formula, functional, result
adsorbed SiClCH3 on Si-terminated tetragonal MoSi2(112), rev-vdW-DF2, shortest bond from adsorbate Si to surface Si 2.28 angstrom; shortest adsorbate-to-substrate Si–Mo bond distance 2.58 angstrom; d(C–H) in the adsorbate 1.10 angstrom; d(C–Si) in the adsorbate 1.88 angstrom; d(Si–Cl) in the adsorbate 2.12 angstrom
SiH adsorbed on Si-terminated C54-TiSi2(111), rev-vdW-DF2, shortest bond from adsorbate Si to surface Si 2.37 angstrom; shortest adsorbate-to-substrate Si–Ti bond distance 2.59 angstrom; d(Si–H) in the adsorbate 1.50 angstrom